With scalar-relativistic ωB97M-V, we obtain for an isolated Cd⁰–Os⁰ atom pair (lowest-energy state found, classical scattering from the repulsive branch, as a function of c.m. collision energy) (remark: not checked against measurements) an elastic momentum-transfer cross section Qm at 100 eV of 5.45 Å², an elastic momentum-transfer cross section Qm at 300 eV of 3.52 Å², an elastic momentum-transfer cross section Qm at 1000 eV of 2.05 Å² and an elastic momentum-transfer cross section Qm at 3000 eV of 1.17 Å².
Calculations on antipolar orthorhombic (Pbca) ZrO2 with Ca on 3.12% of the cation sites and compensating vacancies on 1.56% of the O sites (clamped to the polar phase's (001) plane at +3% biaxial strain, in its own lowest orientation, one quasi-random Zr31CaO63 cell) with r2SCAN+rVV10 (remark: not checked against measurements) yield a total energy difference with respect to the Pca2_1 ferroelectric film of -28.9 meV per formula unit.